Computed values

| compound | system | functional | remark | result |
|---|---|---|---|---|
| atomic O adsorbed on amorphous SiO2 with 4.1 F per nm² | coverage 0.69 per nm² | r2SCAN+rVV10 | distant slab atoms move, so it may depend on the cell's size; one small patch, and a learned potential made the glass; the surface is metastable, as it has a lower form; a bond of the surface opens | shortest bond from adsorbate O to surface Si 1.66 angstrom; minimum O_ads–O_surf bond length 1.46 angstrom |
| OH adsorbed on a bare CoSi2(111) slab with a Si-Co-Si surface trilayer | molecular adsorption, coverage 0.91 nm⁻² | vdW-DF2 | - | shortest bond from adsorbate O to surface Si 1.73 angstrom |
| RuO4 on clean NiSi(010) (Pnma setting, b the shortest axis) | molecular adsorption, coverage 0.89 nm⁻² | vdW-DF2 | may include a relaxation of the slab itself; partly dissociated, with a bond stretched by over 18%; the thin slab distorts; the surface is metastable, as it has a lower form; at best metastable, as a reacted form is lower in r2SCAN+rVV10 | shortest bond from adsorbate O to surface Si 1.62 angstrom |
| Si-terminated PtSi(011) slab (axes b < a < c) carrying adsorbed SiO | - | rev-vdW-DF2 | - | shortest O–Si bond length between adsorbate and surface 1.67 angstrom; shortest Si–Pt bond length between adsorbate and surface 2.51 angstrom; minimum Si-Si bond length between adsorbate and surface 2.75 angstrom; O-Si bond length of the adsorbed species 1.71 angstrom |